Simulation summary

| Formula | Method | Remark | Result |
|---|---|---|---|
| AlH3Cl* → AlH3* + Cl* on the Al-terminated RuAl(100) surface | harmonic transition-state theory on r²SCAN+rVV10//rev-vdW-DF2 | the same calculation in rev-vdW-DF2 missed its lab check on barriers | log10 of the forward rate constant in s⁻¹ (200 °C) 5.4; log10 of the forward rate constant in s⁻¹ (300 °C) 6.8; log10 of the forward rate constant in s⁻¹ (400 °C) 7.8; log10 of the backward rate constant in s⁻¹ (300 °C, per site at unit coverages) 10.1 |
| Fe on Mo(110) in pseudomorphic registry | r²SCAN+rVV10 | - | biaxial misfit strain (positive if stretched) (against its own bcc (110)) 10.1 % |